Calculated properties

Crystal; Symmetry; Case; Method; Result
Na4K2I5Cl; C2/m; constrained to the Na4Ag2I5Cl lattice; hybrid DFT (HSE06); calculated energy band gap 4.7 eV
bismuth(III) oxide; P-421c; +0.5% equibiaxial strain in (001); DFT (r2SCAN); strain component in the direction normal to (001) -0.152 %